[r2SCAN] Sc4Ru3In (space group P4/mmm), substitutional Mg on the Sc site, 1 in 16: lattice parameter along the a axis = 4.572 angstrom, cell length c = 6.717 angstrom, mean distance between the dopant and its 13 nearest neighbours = 2.965 angstrom, lattice volume change on a per-atom basis = -0.572 %